DFT results

[RPBE//rev-vdW-DF2] the reaction Zr(MeCp)2* → Zr(MeCp)* + (MeCp)* on Si-terminated ZrSi2(021) (axes c < a < b) (remark: this method puts whole depositions too far uphill): energy change of the surface reaction, each species adsorbed on its own = -0.30 eV